First-principles data

With SevenNet-l3i5 (machine-learned potential), we obtain for ScIr2Co (P4/mmm) an incompressibility of 213 GPa. With vdW-DF2, we obtain for SnPb2SrTe3S (#6) (under uniaxial strain of +2% in the [100] direction) a theoretical smallest valence-to-conduction band gap at the same k-point of 1.085 eV. Calculations on MnPdCoFe3 (#156) with r²SCAN yield a N(E) within ~0.2 eV of E_F of 0.634 states/eV per atom, a spin polarisation of the electronic states near the Fermi level of -58.28 % and a largest local spin magnetic moment μ_spin of 3.712 μ_B. With GGA-PBEsol, we obtain for ordered Fe5Sn0.5Si0.5 (#12) an average volume per atom of 11.5 Å³/atom. Calculations on C12H10Cl2CdN2O4 (P-1) with HSE06+D3(BJ) yield an average volume per atom of 11.0 Å³/atom. With DD-r²SCANH, we obtain for AgGa2S3Br (Cm) a theoretical energy gap of 2.96 eV. Calculations on Bi4Te2S (R-3m) with r²SCAN0 yield a theoretical energy gap of 0.00 eV. With r²SCAN, we obtain for Sn2Cd2Se3Te (C2/m) (at 1.5 GPa) an average volume per atom of 25.7 Å³/atom. With GGA-PBEsol, we obtain for Zr3N (#182) a ΔH_f of -1.03 eV per atom. With rev-vdW-DF2, we obtain for Hf3S4SeTe (#156) ((0001) plane strained biaxially by -0.8%) an average volume per atom of 23.3 Å³/atom. With r²SCAN, we obtain for Cd5SSe3Te (R3m) an average volume per atom of 23.5 Å³/atom. With GGA-PBEsol, we obtain for PtIn2CuO6 (#146) a ρ_calc of 8.381 g/cc, a mean nearest-neighbour distance of 2.046 angstrom, an a-axis length of 5.363 angstrom, a unit-cell edge length c of 13.94 angstrom and a mean distance between the indium site and the 6 closest atoms of 2.195 angstrom. With DD-PBE0, we obtain for GaAlPAs (P3m1) (-1.5% biaxial strain in the (0001) plane) a theoretical smallest valence-to-conduction band gap at the same k-point of 1.861 eV. With TPSS, we obtain for BiAu2Pt2Ba2AsP2 (#99) (remark: doubtful: it includes the strain energy of another functional's geometry) a ΔH_f of -0.69 eV per atom. Calculations on Hg3SnS4 (#215) ((001) plane strained biaxially by +1%) with HSE yield a ρ_calc of 6.307 g/cc, a mean nearest-neighbour distance of 2.608 angstrom, a d_min(Sn–first shell) of 2.759 angstrom, a largest Sn–ligand distance in the first coordination shell of 2.759 angstrom and an ε_zz (z normal to the (001) plane) of -1.549 %. Calculations on Cd3BeMg2Se6 (#156) with PET-OMat-S (machine-learned potential) yield a wavenumber of the lowest-lying optical phonon at the Brillouin zone centre (negative if imaginary) of 24.59 cm^-1. Calculations on InMoHf2 (#123) with WC yield a N(E) within ~0.2 eV of E_F of 0.562 states/eV per atom and an average band velocity magnitude at E_F of 4.209 10⁵ m/s. With r²SCAN, we obtain for GaLiY (#12) a ρ_calc of 4.417 g/cc, a mean nearest-neighbour distance of 2.731 angstrom, an a-axis length of 9.490 angstrom, a unit-cell edge length c of 7.239 angstrom, a lattice angle β of the conventional cell of 130.7 deg and a mean distance between the lithium site and the 10 closest atoms of 3.034 angstrom. Calculations on TaHf3C4 (#221) with r²SCAN yield an incompressibility of 277 GPa. Calculations on La2SbSe (#74) with TM yield a N(E) within ~0.4 eV of E_F of 0.441 states/eV per atom. Calculations on NaBiHf2O6 (C2/m) (on the lattice of NaBiTi2O6) with HSE yield a mean nearest-neighbour distance of 2.017 angstrom and a mean distance between the hafnium site and the 5 closest atoms of 2.017 angstrom. Calculations on Au3Ni4Cr (#139) with PET-OMat-S (machine-learned potential) (remark: without LO-TO splitting) yield a highest Γ-point phonon frequency of 228 cm^-1. With GGA-PBEsol, we obtain for Au3AgGe (#15) a wavenumber of the lowest-lying optical phonon at the Brillouin zone centre (negative if imaginary) of 15.62 cm^-1. Calculations on Sc9In2GaN3 (P-3m1) (on the lattice of Ti9In2GaN3) with GGA-PBEsol yield a N(E) within ~0.4 eV of E_F of 0.356 states/eV per atom.